Simulation summary

## GePdS4 (space group P2/m)
MS1 results
remark: doubtful
hole effective mass mh* harmonically averaged over directions: 1.056 m_e

## C10H8Cl2F2N2Pt (space group P-1), at 0.5 GPa
r²SCAN+rVV10 results
remark: doubtful
hole effective mass mh* harmonically averaged over directions: 8.914 m_e

## C5H8Se3 (space group C2/c), on the lattice of C5H8Te3
r²SCAN+rVV10 results
hole effective mass mh* harmonically averaged over directions: 2.798 m_e

## AgAuS4SiZn (space group I-4), +1% biaxial strain in the (001) plane
PBEsol results
remark: doubtful
hole effective mass mh* harmonically averaged over directions: 0.337 m_e

## Mg2Ta2O7 (space group C2/m), -1.5% uniaxial strain along [100]
GAM results
hole effective mass mh* harmonically averaged over directions: 1.677 m_e
median optical transition energy: 8.465 eV
energy relative to the unstrained structure: 1.239 meV per atom
σ_uniaxial (tensile > 0): -1.844 GPa

## K2S7SeSn4 (space group P1)
PBEsol results
hole effective mass mh* harmonically averaged over directions: 2.209 m_e

## AsO8Sc2V (space group I-4), +1% uniaxial strain along [001]
LDA results
remark: doubtful
hole effective mass mh* harmonically averaged over directions: 2.506 m_e

## lithium orthovanadate (space group P2/c), -3% uniaxial strain along [010], other dimensions held
LDA results
hole effective mass mh* harmonically averaged over directions: 1.408 m_e

## tetragonal CHN (space group I4mm), at 2 GPa
optB86b-vdW results
remark: doubtful
hole effective mass mh* harmonically averaged over directions: 2.166 m_e

## PbH3Cl (space group Cmc21), at 1 GPa
HSE06+D3 results
remark: doubtful
hole effective mass mh* harmonically averaged over directions: 1.329 m_e

## zinc blende beryllium selenide, -3% biaxial strain in the (111) plane
LDA results
hole effective mass mh* harmonically averaged over directions: 0.339 m_e

## F6SnZn2 (space group P-62m)
LDA results
remark: doubtful
hole effective mass mh* harmonically averaged over directions: 2.401 m_e

## Hf3O10Pb4 (space group I4/mmm)
LAK results
hole effective mass mh* harmonically averaged over directions: 0.674 m_e

## magnesium cyanamide (space group R-3m), -3% uniaxial strain along [0001], other dimensions held
r²SCAN+rVV10 results
hole effective mass mh* harmonically averaged over directions: 1.113 m_e
energy relative to the unstrained structure: 13.42 meV per atom
σ_uniaxial (tensile > 0): -13.15 GPa

## tantalum oxytribromide (space group Aem2)
r²SCAN+D3(BJ) results
hole effective mass mh* harmonically averaged over directions: 2.052 m_e

## CaO2PbS2Zn2 (space group P3m1)
r²SCAN+rVV10 results
remark: doubtful
hole effective mass mh* harmonically averaged over directions: 0.663 m_e

## Al3F4S4Sc (space group P3m1)
r²SCAN+D3(BJ) results
remark: doubtful
hole effective mass mh* harmonically averaged over directions: 2.913 m_e

## Al4As4InSb (space group I-4m2), +0.8% biaxial strain in the (001) plane
TASK results
hole effective mass mh* harmonically averaged over directions: 0.269 m_e

## CoAsO4 (space group C2/m)
PBEsol results
remark: doubtful
hole effective mass mh* harmonically averaged over directions: 4.118 m_e

## Hf2La2O5Se2 (space group I4/mmm), +1.5% biaxial strain in the (001) plane
r2SCAN results
hole effective mass mh* harmonically averaged over directions: 0.602 m_e
energy relative to the unstrained structure: 5.432 meV per atom
mean in-plane stress σ∥ (positive = tensile): 3.244 GPa

## thiophosphoryl fluoride (space group Pmn21)
r²SCAN+D3(BJ) results
hole effective mass mh* harmonically averaged over directions: 1.929 m_e

## CsAu (space group Pm-3m), at 4 GPa
WC results
hole effective mass mh* harmonically averaged over directions: 0.070 m_e

## SrO (space group Pm-3m), at 15 GPa
rSCAN results
remark: doubtful
hole effective mass mh* harmonically averaged over directions: 0.801 m_e

## hexagonal SrNiO3 (space group P63/mmc), at 9 GPa
rev-vdW-DF2 results
hole effective mass mh* harmonically averaged over directions: 3.202 m_e